{"compound": "cubic Al3Li", "space_group": "Pm-3m, #221", "system": "Cl at an interstitial site", "method": "DFT-PBEsol", "remark": "not checked against measurements; a host atom left its site as it relaxed", "formation energy relative to that of Cl's most stable site (extreme Al-rich limit, where a native defect costs no energy) [eV]": 1.29, "formation energy relative to that of Cl's most stable site (extreme Li-rich limit, where a native defect costs no energy) [eV]": 1.40, "formation energy relative to that of Cl's most stable site (chemical potentials midway between their two extremes) [eV]": 1.35}
{"compound": "CH3C(N)NH* dissociation to CH3C(N)N* + H* at the (0001) surface of cobalt", "method": "harmonic transition-state theory on r2SCAN+rVV10//rev-vdW-DF2", "remark": "the same calculation in rev-vdW-DF2 missed its lab check on barriers", "log10 of the forward rate constant in s⁻¹ (200 °C)": -0.9, "log10 of the forward rate constant in s⁻¹ (300 °C)": 1.6, "log10 of the forward rate constant in s⁻¹ (400 °C)": 3.3, "log10 of the backward rate constant in s⁻¹ (300 °C, per site at unit coverages)": 3.0}
{"compound": "chlorinated (-111) facet of m-HfO2 carrying 9.2 Cl per square nanometre", "system": "ligand transfer Cl* + BBr3 → Br* + BClBr2, which hands Br to a top Hf atom (originally bonded to 4 O and 3 Cl), 1.31 nm² slab cell", "method": "transition-state theory on HSE06-D3(BJ)//r2SCAN+rVV10", "remark": "r2SCAN+rVV10 missed its lab check on barriers; a lower path may exist; includes the strain of a crowded layer", "log10 of the rate of crossing the barrier in s⁻¹ (from the gas at 1 Torr, per free site, 150 °C)": -11.4, "log10 of the rate of crossing the barrier in s⁻¹ (from the gas at 1 Torr, per free site, 250 °C)": -9.1, "log10 of the rate of crossing the barrier in s⁻¹ (from the gas at 1 Torr, per free site, 350 °C)": -7.5, "log10 of the rate constant of crossing the barrier in s⁻¹ (from the adsorbed state, 150 °C)": -5.6, "log10 of the rate constant of crossing the barrier in s⁻¹ (from the adsorbed state, 250 °C)": -2.3, "log10 of the rate constant of crossing the barrier in s⁻¹ (from the adsorbed state, 350 °C)": 0.0}
{"compound": "gas-phase ion-pair formation e⁻ + ZnMe(dmp) → Zn(dmp)⁺ + CH3⁻ + e⁻", "system": "dmp: 3-dimethylaminopropyl", "method": "PBE0-D3(BJ)//ωB97X-D3(BJ)", "remark": "not checked against measurements", "thermochemical threshold energy at 0 K [eV]": 8.80}
{"compound": "Rh", "space_group": "Fm-3m", "system": "free-standing 1.14 nm thick (100) film, 6 atomic layers, with 6.9 O atoms/nm² adsorbed in an ordered layer on the top face", "method": "RPBE on rescaled r2SCAN geometries", "remark": "not checked against measurements", "adsorption energy per O atom (against ½ O2, negative if bound, without zero-point energy) [eV]": -1.48}
{"compound": "gaseous Zn2(C8H18NO)2(Et)2 in the saturated vapor over solid Zn2(C8H18NO)2(Et)2 (C8H18NO has SMILES CC(CC(C)(C)[O-])N(C)C)", "system": "molecular crystal, space group P-1, 1 formula unit per primitive cell", "method": "r2SCAN+rVV10//rev-vdW-DF2", "remark": "the same calculation in rev-vdW-DF2 missed its lab check on differences between like compounds; melting and decomposition are ignored", "mole fraction (at the temperature where the vapor pressure is 1 Torr)": 1}
{"compound": "cubic CoSi(310) surface", "space_group": "P2_13, #198", "system": "outer planes as cut: Co/Si/Co/Co at depths of 0.0/0.3/0.4/0.5 Å", "method": "r2SCAN+rVV10//rev-vdW-DF2", "remark": "not checked against measurements", "work function [eV]": 4.38, "lab value": "CoSi (P213): work function = 4.87 eV (polycrystal)"}
{"compound": "the reaction Al(CH3)Cl2* → AlCl2* + CH3* on Mo(110)", "method": "rev-vdW-DF2", "remark": "this method missed its lab check; no saddle, as the path falls straight to the products; a reactant or product has no intact minimum; further bonds break past the saddle", "energy of the proposed path's top relative to the gas-phase reactant [eV]": -1.90}
{"compound": "CH3C(C)CHC(C)CH2* dissociation to CH3C(C)CHC(C)CH* + H* at the (0001) surface of ruthenium", "method": "RPBE//rev-vdW-DF2", "remark": "not checked against measurements", "reaction energy (each species adsorbed separately) [eV]": 0.30}
{"compound": "m-ZrO2", "system": "Ru at the Zr position, spin-polarized, total moment 0 μB at charge state -2 and 1 μB at charge state -3", "method": "DFT-r2SCAN", "remark": "a lower electronic state was found; one charge is never the lowest (negative U); one vibration describes it poorly; one charge would lose its carrier to a band; such barriers missed their lab check, and real ones can be far lower", "classical capture barrier from the configuration-coordinate curves (electron capture at charge -2) [eV]": 1.04}
{"compound": "CH3C(O)O* dissociation to CH3CO* + O* at the (111) surface of copper", "method": "optB88-vdW//rev-vdW-DF2", "remark": "not checked against measurements", "reaction energy (each species adsorbed separately) [eV]": 1.59}
{"compound": "Cu(dmap)2 adsorbed on Al-terminated θ-CuAl2(001)", "system": "dmap: 1-dimethylamino-2-propoxide", "method": "rev-vdW-DF2", "remark": "this method missed its lab check", "adsorption energy (negative if bound) [eV]": -4.59, "formation energy (against Cu(s), CH4(g), H2O(g), NH3(g) and H2(g)) [eV]": 5.94}
{"compound": "the aqueous cleavage of the Si-O bond of Si(OH)2-O in the ring Si(OH)2O(SiH2O)3 (a cluster model of SiO2) by water (helped by H3PO4)", "system": "3 further explicit waters, etchant at 1 mol/L, associative path", "method": "ωB97M-V/SMD//B3LYP-D4", "remark": "this method missed its lab check", "electronic energy of the reactant complex relative to the separated reactants [kJ/mol]": -47.8, "electronic energy of the first transition state relative to the separated reactants (Si-O forms and H transfer) [kJ/mol]": 6.7, "electronic energy of the first intermediate relative to the separated reactants (adduct) [kJ/mol]": 6.5, "electronic energy of the second transition state relative to the separated reactants (H transfer) [kJ/mol]": 15.7, "electronic energy of the second intermediate relative to the separated reactants (adduct) [kJ/mol]": 13.8, "electronic energy of the third transition state relative to the separated reactants (Si-O breaks) [kJ/mol]": 14.6}
{"compound": "SiO2(101) (α-cristobalite) with a trimethylsilyl (TMS) coverage of 2.4 nm⁻², bound through O, and an OH coverage of 2.4 nm⁻²", "system": "etch step (*O)Si(CH3)3 + SF4(g) → (*O)SiF(CH3)2 + CH3(SF3)(g) (SF4 replacing CH3), 1.63 nm² slab cell", "method": "r2SCAN+rVV10", "remark": "this method missed its lab check on barriers; a lower path may exist", "activation barrier (from the adsorbed state) [eV]": 2.12, "transition-state energy (relative to the separated reactants) [eV]": 1.78, "reverse barrier (from the adsorbed products) [eV]": 4.32, "overall barrier (largest rise from any state to a later one, desorption included) [eV]": 2.12}
{"compound": "a parallel bilayer of MoS2 in AbA BcB stacking", "system": "sites lettered from the bottom, anions in capitals, in an applied vertical field D/ε0, positive upward, atoms held fixed", "method": "HSE06 on r2SCAN+rVV10 geometries", "remark": "not checked against measurements", "calculated band gap at -2 V/nm [eV]": 1.637, "calculated band gap at 0 V/nm [eV]": 1.715, "calculated band gap at 2 V/nm [eV]": 1.577}
{"compound": "adsorbed Mo(NH3)F5 on β-phase Mo2N(001) with a mixed Mo–N termination", "method": "RPBE//rev-vdW-DF2", "remark": "the same calculation in rev-vdW-DF2 missed its lab check", "formation energy (against Mo(s), HF(g), NH3(g) and H2(g)) [eV]": -3.71}
{"compound": "MoO2Cl2 on bare TiN(111) (Ti termination)", "system": "undissociated, 1.08 molecules/nm²", "method": "rev-vdW-DF2", "remark": "partly dissociated, with a bond stretched by over 18%; at best metastable, as a reacted form is lower in r2SCAN+rVV10", "shortest bond from adsorbate Mo to surface Ti [Å]": 2.46}
{"compound": "amorphous In-Ga-Zn oxide (In:Ga:Zn = 2:1:2)", "system": "In atom (neighbours O at 2.13, 2.16, 2.19, 2.25, 2.26 and 2.38 Å; nearest metal Zn at 3.10 Å; 4.49 Å from the defect) at an O vacancy (charge +1; the missing O was bonded to 2 In, 1 Ga and 1 Zn; nearest metals Ga at 1.8 Å, Zn at 1.9 Å, In at 2.7 Å, In at 2.8 Å and Zn at 3.3 Å)", "method": "LAK on r2SCAN geometries", "remark": "not checked against measurements; a learned potential made the glass; the isotropic part lacks core polarization; this form is never the stable one in HSE06", "isotropic ¹¹⁵In hyperfine coupling [MHz]": 67.5, "principal ¹¹⁵In hyperfine value (smallest in size) [MHz]": 66.0, "principal ¹¹⁵In hyperfine value (middle in size) [MHz]": 66.0, "principal ¹¹⁵In hyperfine value (largest in size) [MHz]": 70.5}
{"compound": "methyl-terminated OSG (SiCOH) with Me/Si ≈ 0.67 (Si27C18O45H54 cell)", "system": "reaction Si-CH3 + HF → Si-F + CH4 of one molecule with one Si-CH3 bond, at one 1.83 Å Si–C linkage selected for a low-energy saddle point, target Si bonded to 3 O and 1 C, leaving C to 3 H and 1 Si, with Si–C–X angles of 110°, 111° and 113°", "method": "r2SCAN+rVV10", "remark": "not checked against measurements; the glass is a bond-switching model", "energy of the molecule beside the bond before it reacts (relative to the free gas and the empty glass) [eV]": -0.47}
{"compound": "gaseous VI", "system": "name: vanadium monoiodide", "method": "ωB97M-V//ωB97X-D3(BJ)", "remark": "not checked against measurements; not a one-electron transition, so may not be a spectrum's first strong band", "vertical ionization energy [eV]": 7.34}
{"compound": "borophosphosilicate glass with three B and two P to 14 Si (modelled as Si28B6P4O75)", "system": "reaction B-O + H2 → B-H + H-O of one molecule with one B-O bond, at one 1.35 Å bond picked as typical, with the attacked B bonded to 3 O, and the leaving O to 1 B and 1 Si at an angle of 149° to the bond", "method": "r2SCAN on r2SCAN+rVV10 geometries", "remark": "the same calculation in r2SCAN+rVV10 missed its lab check on reaction energies; the glass is a bond-switching model; the attacked bond doesn't fully break", "reaction energy (from the free gas and the empty glass, negative if favourable) [eV]": 0.82}
{"compound": "a free-standing (100) film of 8 cation layers cut from anatase (I41/amd) TiO2", "system": "2×1 cell, with 7 HF taken up on each face per 72 Å² cell", "method": "one-shot HSE06 on r2SCAN+rVV10 orbitals and geometries", "remark": "not checked against measurements; some molecules are loosely bound and turn easily; sensitive to the arrangement of H; one-shot gaps come out too wide in this compound; the k-mesh can miss a band edge", "electron affinity (from the bulk band edge, mean of both faces) [eV]": 5.11}
{"compound": "the gas-phase ion-pair formation e⁻ + ZrOBr2 → ZrOBr⁺ + Br⁻ + e⁻", "method": "PBE0-D3(BJ)//ωB97X-D3(BJ)", "remark": "not checked against measurements", "thermochemical threshold energy at 0 K [eV]": 8.26}
{"compound": "GaN(0001) with H background coverage around the reaction site", "system": "reaction NH3(g) + CH3* → NH2* + CH4(g) (exchange with a surface group; the molecule's H atom bonds to the surface group's C atom, and the rest of the molecule stays on the surface) at a surface In atom next to Ga, 3/4 ML H, with an H-terminated Ga neighbour, 1.05 nm² supercell", "method": "transition-state theory on HSE06-D3(BJ)//r2SCAN+rVV10", "remark": "not checked against measurements", "log10 of the rate of crossing the barrier in s⁻¹ (from the gas at 1 Torr, per free site, 700 °C)": 3.6, "log10 of the rate of crossing the barrier in s⁻¹ (from the gas at 1 Torr, per free site, 900 °C)": 3.3, "log10 of the rate of crossing the barrier in s⁻¹ (from the gas at 1 Torr, per free site, 1100 °C)": 3.2, "log10 of the rate constant of crossing the barrier in s⁻¹ (from the adsorbed state, 700 °C)": 5.6, "log10 of the rate constant of crossing the barrier in s⁻¹ (from the adsorbed state, 900 °C)": 6.8, "log10 of the rate constant of crossing the barrier in s⁻¹ (from the adsorbed state, 1100 °C)": 7.7}